monoclinic Ni2CaB2 (C2/c)
functional: DFT-r2SCAN
perceptual lightness L*: 76
a* (CIELAB colour): 0.00
b* value: 0.00
C*ab: 0.00

orthorhombic Sc2B3C (Pmm2)
functional: DFT-r2SCAN
perceptual lightness L*: 68
a* (CIELAB colour): -1
b* value: -2
C*ab: 2

monoclinic Ca2BaGe2 (P21/m)
functional: DFT-r2SCAN
perceptual lightness L*: 74
a* (CIELAB colour): -3
b* value: -3
C*ab: 4

orthorhombic Fe2B7 (Pbam)
functional: DFT-r2SCAN
perceptual lightness L*: 74
a* (CIELAB colour): -1
b* value: 4
C*ab: 4

hexagonal Ti6GeTe2 (P-62m)
functional: DFT-r2SCAN
perceptual lightness L*: 80
a* (CIELAB colour): -1
b* value: 8
C*ab: 8

orthorhombic Al4Ni2LaCa (Amm2)
functional: DFT-r2SCAN
perceptual lightness L*: 77
a* (CIELAB colour): -2
b* value: -1
C*ab: 2

orthorhombic Zn2AuBa (Cmcm)
functional: DFT-r2SCAN
perceptual lightness L*: 80
a* (CIELAB colour): 1
b* value: 4
C*ab: 5

Sr2LaSe3 (P-3m1)
functional: r2SCAN+rVV10
perceptual lightness L*: 37
a* (CIELAB colour): 21
b* value: -8
C*ab: 23

hexagonal CuNiBa2P2 (P-6m2)
functional: DFT-r2SCAN
perceptual lightness L*: 65
a* (CIELAB colour): -1
b* value: 11
C*ab: 11

trigonal Ga7ZnAg4 (P-3m1)
functional: DFT-r2SCAN
perceptual lightness L*: 92
a* (CIELAB colour): 0.00
b* value: 1
C*ab: 1

cubic Ni4MgSb (F-43m)
functional: DFT-r2SCAN
perceptual lightness L*: 82
a* (CIELAB colour): -1
b* value: 8
C*ab: 8

monoclinic Au2BaSi (Pm)
functional: DFT-r2SCAN
perceptual lightness L*: 73
a* (CIELAB colour): 2
b* value: 3
C*ab: 3

orthorhombic CoCrH (Pmma)
functional: DFT-r2SCAN
perceptual lightness L*: 82
a* (CIELAB colour): 0.00
b* value: -2
C*ab: 2

CaScInGa (P4mm)
functional: DFT-r2SCAN
perceptual lightness L*: 81
a* (CIELAB colour): -3
b* value: 2
C*ab: 4

rhombohedral Ir3La8 (R-3)
functional: DFT-r2SCAN
perceptual lightness L*: 75
a* (CIELAB colour): 5
b* value: 8
C*ab: 10

tetragonal Mn2GdRaO5 (P4/mmm)
functional: r2SCAN+U
perceptual lightness L*: 39
a* (CIELAB colour): -2
b* value: -7
C*ab: 7

Cu2HgSnS4 (I-42m)
functional: DFT-r2SCAN
perceptual lightness L*: 58
a* (CIELAB colour): 0.00
b* value: 2
C*ab: 2

tetragonal Ga2ZnNiY (I-4m2)
functional: DFT-r2SCAN
perceptual lightness L*: 70
a* (CIELAB colour): 3
b* value: -4
C*ab: 5

Sc3TaCo4 (Pmmm)
functional: DFT-r2SCAN
perceptual lightness L*: 75
a* (CIELAB colour): -2
b* value: -3
C*ab: 4

Nb3V4Sn2 (P-3m1)
functional: DFT-r2SCAN
perceptual lightness L*: 79
a* (CIELAB colour): -1
b* value: -3
C*ab: 3

cubic CuPtPdSb (F-43m)
functional: DFT-r2SCAN
perceptual lightness L*: 75
a* (CIELAB colour): -5
b* value: 0.00
C*ab: 5

tetragonal Ga2AgS4 (P-42m)
functional: DFT-r2SCAN
perceptual lightness L*: 39
a* (CIELAB colour): 4
b* value: -7
C*ab: 8

hexagonal SnMgSr (P63mc)
functional: DFT-r2SCAN
perceptual lightness L*: 82
a* (CIELAB colour): -3
b* value: 7
C*ab: 8

ScHfAu (C2/m)
functional: DFT-r2SCAN
perceptual lightness L*: 77
a* (CIELAB colour): 1
b* value: 2
C*ab: 3

orthorhombic AgTbAs2 (Pnma)
functional: DFT-r2SCAN
perceptual lightness L*: 76
a* (CIELAB colour): -3
b* value: 3
C*ab: 4

cubic NiSb3 (Im-3)
functional: DFT-r2SCAN
perceptual lightness L*: 80
a* (CIELAB colour): 0.00
b* value: 3
C*ab: 3

orthorhombic Al3AuRu2 (Cmmm)
functional: DFT-r2SCAN
perceptual lightness L*: 75
a* (CIELAB colour): 1
b* value: 7
C*ab: 7

Sc3Ru2PtGa3 (P-62m)
functional: DFT-r2SCAN
perceptual lightness L*: 75
a* (CIELAB colour): -1
b* value: -7
C*ab: 7

tetragonal Au3CuPd4 (I4/mmm)
functional: DFT-r2SCAN
perceptual lightness L*: 81
a* (CIELAB colour): 1
b* value: 6
C*ab: 6

YScCSe (P-6m2)
functional: DFT-r2SCAN
perceptual lightness L*: 69
a* (CIELAB colour): -6
b* value: 7
C*ab: 9

orthorhombic Zn6HfMg2 (Immm)
functional: DFT-r2SCAN
perceptual lightness L*: 85
a* (CIELAB colour): 1
b* value: 2
C*ab: 2

orthorhombic IrMg2Sc (Cmcm)
functional: DFT-r2SCAN
perceptual lightness L*: 73
a* (CIELAB colour): 5
b* value: -1
C*ab: 6